DFT results

formula; space group; case; method; remark; work function φ [eV]; measured
ZrIr2Zn; Fm-3m; (110) surface, 8.9 Å film; DFT (PBEsol); -; 4.4; -
tetragonal Mg₃Zn₂Sn (110); P4/mmm; 4.7 Å film; DFT (PBEsol); doubtful; 3.8; -
tetragonal Rh₅Zn (101); P4/mmm; 7.8 Å film; r2SCAN meta-GGA; -; 4.5; -
Ni5GeAs2; Immm; (001) surface, 11.2 Å film; DFT-LDA; -; 5.0; -
ZrTiSe2Te2; Pm; sheet, 2 layers; vdW-DF2; -; 5.3; -
trigonal Hf₆In₂N (0001); P-3m1; 20.4 Å film; HSE06 hybrid DFT; -; 4.3; -
trigonal PtCu₄Ga (10-10); P-3m1; 14.4 Å film; SG4; -; 4.7; -
cubic MgMnAu₂ (110); Fm-3m; 4.5 Å film; r2SCAN meta-GGA; -; 4.0; -
tetragonal Ta₈Sn (110); I4/mmm; 20.8 Å film; HSE06 hybrid DFT; -; 5.1; -
HfNbMnCo; F-43m; (110) surface, 4.3 Å film; PBEsol+SOC; -; 4.2; -
tetragonal ZrTi₄Co (110); P4/mmm; 8.4 Å film; r2SCAN meta-GGA; doubtful; 4.0; -
orthorhombic TiIr₂ (100); Cmmm; 7.7 Å film; r2SCAN-L; -; 4.7; -
monoclinic In₅Sn₂ (001); C2/m; 22.1 Å film; r2SCAN meta-GGA; -; 4.0; -
orthorhombic AgCuIn₂Bi₂ (110); F222; 9.7 Å film; r2SCAN meta-GGA; -; 4.2; -
SrAg2GaSi; -; (100) film, about 9 Å thick (on the ordered crystal's own axes), with Zn for the outermost Ag; r2SCAN meta-GGA; -; 3.6; -
trigonal MnFePdNi (11-20); P3m1; 6.4 Å film; r2SCAN meta-GGA; doubtful; 4.0; -
tetragonal CaMgIn (100); P4/nmm; 8.9 Å film; r2SCAN+SOC; -; 3.3; -
hexagonal Ru₅Ni₃ (11-20); P-6m2; 5.3 Å film; r2SCAN+rVV10; -; 4.5; -
Y₃AlSe₂; -; (001) thin film, about 13 Å thick (on the ordered crystal's own axes), with La for the outermost Y; DFT (PBEsol); doubtful; 2.5; -
Y2Sb; I4/mmm; (100) surface, 6.6 Å film; r2SCAN+D3(BJ)-ATM+SOC; -; 3.1; -
tetragonal Ta₈Ru (110); I4/mmm; 13.8 Å film; r2SCAN+SOC; -; 4.9; -
Nb₂CoAl₃; -; (10-10) thin film, about 13 Å thick (on the ordered crystal's own axes), with Ti for the outermost Al; r2SCAN meta-GGA; -; 3.7; -
monoclinic CoCu₄Al₅ (010); C2/m; 8.0 Å film; HSE06 hybrid DFT; -; 4.7; -
tetragonal SrHfPt (100); P4/nmm; 11.7 Å film; DFT-LDA; -; 2.5; -
ZrRuPdGa; I-4m2; (100) surface, 6.3 Å film; v2-sregTM; -; 4.2; -
tetragonal V₈Cr (101); I4/mmm; 11.1 Å film; DFT-LDA; -; 4.1; -
orthorhombic Ca₆Zn₅Ga (010); Cmmm; 22.9 Å film; SG4; -; 3.0; -
ZrAu2; -; (100) film, about 7 Å thick, with Pd for the outermost Au; r2SCAN meta-GGA; -; 3.9; -
cubic Pd₂ZnIn (110); Fm-3m; 8.9 Å film; r2SCAN meta-GGA; -; 4.7; -
tetragonal Ca₃Ag₂Zn (101); P4/mmm; 13.8 Å film; TASK; -; 2.7; -
Ba₄Au₃; -; (10-11) thin film, about 9 Å thick, with Ca for the outermost Ba; DFT (PBEsol); -; 2.7; -
rhombohedral Cu (0001); R-3m; 12.4 Å film; OFR2; doubtful: the k-mesh, or the interpolation on it, may be too coarse; 4.9; Cu (Fm-3m): work function = 4.48 eV